Calculations on an O atom (bonded to 1 In and 2 Ga; 2.67 Å from the defect) at an O vacancy (charge 0; the missing O was bonded to 2 In and 1 Ga; nearest metals Ga at 1.5 Å, In at 1.7 Å, In at 2.5 Å, Ga at 2.8 Å and Zn at 3.1 Å) in In-Ga-Zn oxide (amorphous, 2:3:1 metal atomic ratio) with HSE06 on r²SCAN geometries (remark: such values missed their lab check; a learned potential made the glass) yield a quadrupole coupling C_Q of ¹⁷O of 5.82 MHz.